| compound | space group | theory | remark | energy of mixing from NpAs and NpP in the Pm-3m structure [meV/atom] |
|---|---|---|---|---|
| Np2AsP | P4/mmm | LDA+SOC | doubtful: it includes the strain energy of another functional's geometry | 18.01 |